First-principles data

r2SCAN gives CsCl-type CdLa(3 2 1) [Pm-3m] a work function Φ of 3.0 eV.

r2SCAN gives Co4Fe5Ge(5 1 0) [C2/m] a work function Φ of 4.8 eV.